Simulation summary

Q: What does HSE06-D3(BJ)//r2SCAN+rVV10 give for the etch step (*Ge)(*GeH)(*Si)Si(OH) + H2O(g) → (*GeH)(*Si)Si(OH)2 + *GeH (H2O breaking the Si-Ge back bond) on Si0.5Ge0.5(100), with OH on each dimer's Si and H on its Ge, on alternate sides of the row (at the Si that starts bonded to O at 1.66, Si at 2.36, Ge at 2.39 and Ge at 2.47 Å, whose 2.39 Å bond breaks, 1.22 nm² cell) (remark: its k-points omit Γ, so the gap may be too wide; one random arrangement of the alloy)?
A: The calculated HOMO–LUMO gap of the thin slab before the step, including surface states is 1.89 eV, the slab valence band maximum (VBM) including surface states, relative to vacuum, before reaction is -4.99 eV, the position of the slab's lowest empty level prior to reaction, with the vacuum level set to zero is -3.10 eV, the calculated E_g of the thin slab at the TS, surface states included is 1.72 eV and the calculated electronic band gap of the product-adsorbed thin slab, with surface states included is 2.01 eV.

Q: What does PBE0-D3(BJ)//ωB97X-D3(BJ) give for gaseous Zn(OMe) (name: methoxozinc) (remark: not checked against measurements; the ion is at best metastable)?
A: The IE_ad is 8.42 eV.

Q: What does PBE0-D3(BJ)/SMD//B3LYP-D4 give for the aqueous reaction HCl + SiF(NH2)2(NHSiH3) → SiH3(NH2) + SiFCl(NH2)2 (undissociated molecules at 1 mol/L in pure water, no explicit solvent) (remark: checked against only a few measurements)?
A: The change in Gibbs energy on reaction at 25 °C is -34.9 kJ mol⁻¹.

Q: What does r2SCAN give for substitutional Cl at the O site in a-InGaZnO with In:Ga:Zn = 1:1:2 (site-averaged) (remark: a learned potential made the glass; not checked against measurements; the sites that gave a value needn't be typical)?
A: The O vacancy filling energy relative to ½Cl2 (q = 0 empty, q = +1 filled, E_F at the CBM, negative if exothermic) is -2.04 eV.

Task: estimate the RPBE//rev-vdW-DF2 result for Ni(CH2CHCH2)Cp adsorbed on Ni/Si-terminated NiSi(111) precovered with 13.0 Si per nm² (1.16 nm² cell) (remark: the same calculation in rev-vdW-DF2 missed its lab check on clean surfaces).
Answer: formation energy (against Ni(CH2CHCH2)Cp(g)) 0.35 eV

Q: What does HISS + one-dimensional multiphonon theory with HSE06 coupling give for a substitutional Pt impurity at the Ga site in wurtzite gallium nitride (net spin moment: 2 μB for charge -1, 1 μB for charge -2) (remark: the carrier changes its orbital on the way; such values missed their lab check badly, and real capture can be far faster)?
A: The electron capture cross-section σ_n at 300 K via direct multiphonon emission, defect charge q = -1 before capture is 1e-16 cm².

Task: estimate the rev-vdW-DF2 result for the dissociation of adsorbed CH3NC(CH3)NCH2 into adsorbed CH3NC(CH3)NCH and H on Ru(10-11) (remark: not checked against measurements).
Answer: energy change of the surface reaction, each species adsorbed on its own -0.56 eV

Task: estimate the r2SCAN-D4/SMD//B3LYP-D4 with no outer waters result for the reaction [SbF(OH)2(H2O)] + HF ⇌ [SbF2(OH)(H2O)2] in aqueous solution (remark: not checked against measurements, and ωB97M-V/SMD's mean absolute error on binding constants is 8.1 log units).
Answer: log K_eq at 25 °C 4.6

Task: estimate the ωB97M-V//ωB97X-D3(BJ) result for the gas-phase dissociation Ti(GeH3)Cl3⁺ (rearranged) → TiCl3⁺ + GeH3 (remark: not checked against measurements).
Answer: ΔE_diss(0 K) 2.74 eV

Q: What does PBEsol give for In/Ta co-doped tetragonal ZrO2 (P42/nmc) with 6.25% In and 6.25% Ta on the cation sites (relaxed lattice parameters and positions (zero stress), one Zr28In2Ta2O64 SQS, no configurational averaging) (remark: the same calculation in r2SCAN+rVV10 missed its lab check)?
A: The one third of the trace of the static dielectric tensor at fixed strain is 62.6, the lowest eigenvalue of the clamped static dielectric tensor is 19.4, the second-largest principal static permittivity at constant strain is 81.9 and the largest principal static ε_r at constant strain is 86.4.

Q: What does HSE06 + a hydrogenic model with r2SCAN's band mass give for Cu at an interstitial site in zinc-blende indium arsenide (remark: a lower state may be missing; spin-orbit coupling matters here, and is left out; less sure for a partly filled d or f shell; this method missed its lab check)?
A: The transition level ε(+/0) measured from the VBM is 0.43 eV and the transition level ε(+/0) measured down from the CBM is 0.00 eV.

Q: What does HISS give for a Ge dangling bond (backed by two Si and one Ge) near the interface of SiO2 on relaxed Si0.25Ge0.75(001) (0.9 Å into the Si0.25Ge0.75 from interface 1) (remark: one site in one model; the same calculation in HSE06 failed its lab check on Si and SiC)?
A: The Fermi level position above the Si0.25Ge0.75 VBM where the stable charge state changes between 0 and -1 is 0.50 eV.

Q: What does r2SCAN+rVV10 give for Zn and Si co-doped wurtzite GaN (4.17% and 4.17% of cation sites, respectively) (σ = 0, Ga44Zn2Si2N48 SQS (one configuration), homogeneous P reversal, wurtzite → h-BN-like → inverted wurtzite)?
A: The V‡ per cation site is 22.03 Å³, the saddle-point c/a ratio is 1.424 and the calculated E_g (at the transition state) is 1.91 eV.

Q: What does r2SCAN give for Zr on W's site in amorphous W2N (mean over sites) (remark: not checked against measurements; a learned potential made the glass)?
A: The substitution energy relative to bulk Zr and bulk W is -0.63 eV.

Task: estimate the LAK on r2SCAN geometries result for an O atom (bonded to 2 In and 2 Ga; 3.10 Å from the defect) at an O vacancy holding one H (charge +1; as H on metal; the missing O was bonded to 2 In and 1 Ga; nearest metals In at 2.0 Å, In at 2.2 Å, Ga at 2.9 Å, Ga at 3.1 Å and Zn at 3.2 Å) in a-InGaZnO4 at a low density of 5.53 g/cm³ (remark: such values missed their lab check; a learned potential made the glass).
Answer: ¹⁷O quadrupolar coupling constant C_Q 2.86 MHz

Q: What does ωB97M-V//ωB97X-D3(BJ) give for GaHI2⁻(g) → GaHI(g) + I⁻(g) (remark: not checked against measurements)?
A: The ΔE_diss(0 K) is 1.61 eV.